## amorphous InGaZnO4 of low density (5.24 g/cm³), O atom (bonded to 2 In and 2 Zn at 1.89 to 2.19 Å), defect-free, quenched sample 8
DFT (r2SCAN) results
remark: such values missed their lab check; a learned potential made the glass; the sign means little, as η is near 1
¹⁷O quadrupolar coupling constant C_Q: 1.59 MHz
electric field gradient asymmetry parameter: 0.94